[DFT-PBE] Fe₂Co₃Ni₃ (Pmmm), +1.2% axial strain in the [100] direction: total magnetic moment per atom = 1.50 Bohr magnetons per atom
[PBE+U] Ba2Sc2NiO6 (I4mm): total magnetic moment per atom = 0.18 Bohr magnetons per atom
[DFT-r2SCAN] KVS₂ (R3m): total magnetic moment per atom = 0.50 Bohr magnetons per atom
[DFT-PBE] Mn2Fe3Pt4Ni3 (Amm2), -3% uniaxial strain along [001]: total magnetic moment per atom = 1.57 Bohr magnetons per atom
[DFT-r2SCAN] KV₂O₅ (Pmmn): total magnetic moment per atom = 0.12 Bohr magnetons per atom
[DFT-PBEsol] TiMn₂ Laves phase, -2.4% isotropic strain within the (0001) plane: total magnetic moment per atom = 0.00 Bohr magnetons per atom
[DFT-PBE] Ti₃Ag (Pm3̄m), +1% isotropic strain within the (001) plane (remark: doubtful): total magnetic moment per atom = 0.24 Bohr magnetons per atom
[DFT-PBEsol] ordered MnSe₀.₅Te₀.₅ (R3̄m), applied [112̄0]–[11̄00] shear of +2.4%: total magnetic moment per atom = 0.00 Bohr magnetons per atom
[DFT-PBE] RbCoPBr (Cc): total magnetic moment per atom = 0.49 Bohr magnetons per atom
[PBE0] Na2FeO3 (Cmc21), -0.5% biaxial strain in the (001) plane: total magnetic moment per atom = 0.00 Bohr magnetons per atom
[revTPSS] Sc₂Fe₃Ga (P6₃/mmc): total magnetic moment per atom = 0.72 Bohr magnetons per atom
[PBE+rVV10L] SbVSe₄, 2D sheet (remark: not the ground state): total magnetic moment per atom = 0.16 Bohr magnetons per atom
[r2SCAN+rVV10] Pb₂V₂Te₅ (P3̄m1): total magnetic moment per atom = 0.47 Bohr magnetons per atom
[DFT-PBE] FePt2Li (P4/mmm) (remark: not the ground state): total magnetic moment per atom = 0.95 Bohr magnetons per atom
[MS2] VHfCN (P4/mmm) (remark: doubtful): total magnetic moment per atom = 0.02 Bohr magnetons per atom
[DFT-PBE] half-Heusler IrMnSb: total magnetic moment per atom = 1.00 Bohr magnetons per atom; vs experiment: saturation moment per atom = 1.27 μB (C1_b half-Heusler)